First-principles data

| Compound | Space group | System | Functional | Result |
|---|---|---|---|---|
| wurtzite indium(III) phosphide | P63mc | -2% (0001) biaxial strain | PBEsol | ΔE vs. the undeformed cell 10.01 meV/atom; half-trace of the in-plane stress tensor (compression negative) -3.026 GPa |
| trigonal C4 Si2 Ta1 Ti1 | P3m1 | uniaxial strain ∥ [0001]: +3% | MACE-MPA-0 (machine-learned potential) | ΔE vs. the undeformed cell 10.04 meV/atom; σ (uniaxial, tension positive) 8.747 GPa |
| orthorhombic O9 Pb3 Sn2 Zr1 | Pmm2 | (001)-plane biaxial strain: +1%, cell clamped out of plane | PET-OMAD-S (machine-learned potential) | ΔE vs. the undeformed cell 2.664 meV/atom; half-trace of the in-plane stress tensor (compression negative) 2.974 GPa |
| 211 MAX phase Nb2AlC | - | -2% (11-20) biaxial strain | MACE-MPA-0 (machine-learned potential) | ΔE vs. the undeformed cell 10.20 meV/atom; half-trace of the in-plane stress tensor (compression negative) -5.610 GPa |
| Co2GeSi | P21 | +1.5% uniaxial strain along [100], other dimensions held | MACE-MPA-0+D3(BJ) (machine-learned potential) | ΔE vs. the undeformed cell 3.013 meV/atom; σ (uniaxial, tension positive) 5.535 GPa |
| orthorhombic Fe2 Ni2 Pd1 Pt3 | Pmm2 | uniaxial strain ∥ [001]: -1.6% | EAM (force field) | ΔE vs. the undeformed cell 0.581 meV/atom; σ (uniaxial, tension positive) -0.852 GPa |
| tetragonal yttrium oxychloride | - | under +1.12% shear between [001] and [100] | PBE | ΔE vs. the undeformed cell 0.158 meV/atom; shearing stress 0.258 GPa |
| hexagonal Mo3 S8 Ti1 | P-6m2 | (0001)-plane biaxial strain: -3%, cell clamped out of plane | PBE+D3(BJ) | ΔE vs. the undeformed cell 28.78 meV/atom; half-trace of the in-plane stress tensor (compression negative) -9.022 GPa |